Formula; Space group; Case; Method; Calculated band gap [eV]
Al2Se5; C2/m; at p = 3 GPa; M05-2X; 4.1